crystal & space group & theory & result \\
\hline
Li$_{2}$O$_{6}$OsRh & R3, rhombohedral & r2SCAN meta-GGA & net magnetization 0.088 T; degree of spin polarisation at the Fermi energy 43 % \\
K4Ac3BiO8 & R-3m & r2SCAN meta-GGA & n(Ac 6d) per atom summed over filled states 1.1; occupied Ac 6d band center relative to the valence band maximum -1.88 eV; n(Ac 5f) per atom summed over filled states 0.5; occupied Ac 5f band center relative to the valence band maximum -1.38 eV; n(O 2p) per atom summed over filled states 4.9; occupied O 2p band center relative to the valence band maximum -1.41 eV \\
Ca$_{2}$O$_{8}$Pt$_{3}$ & C2/m, monoclinic & r2SCAN meta-GGA & Pugh's ratio B/G 2.95; longitudinal sound velocity 4.96 km/s; transverse speed of sound 2.40 km/s; average acoustic velocity 2.69 km/s; Θ$_{D}$ 340 K; minimum lattice thermal conductivity 0.98 W/m-K \\
HgIPo & C2/m, monoclinic & r2SCAN+rVV10 & shortest Hg–I bond length 2.87 angstrom; shortest Hg–Po bond length 2.87 angstrom \\